{"formula": "Lu2GaAlS5O", "sg": "Cm", "xc": "DFT (PBEsol)", "average Lu-site bond length (first coordination sphere) [Å]": 2.568}